DFT results

formula, theory, remark, metal gate effective work function [eV]
Re3Zr on amorphous ZrO2, r2SCAN, a learned potential made the glass; this method failed a lab check: effective work function on HfO₂, 3.91
Mo on amorphous HfSiO4, r2SCAN, a learned potential made the glass; this method failed a lab check: effective work function on HfO₂, 4.04
Ga₃Cu gate electrode on a-ZrO₂, r2SCAN, a learned potential made the glass; this method failed a lab check: effective work function on HfO₂, 3.92
PbTi on amorphous HfO2, r2SCAN, a learned potential made the glass; this method failed a lab check: effective work function on HfO₂, 3.73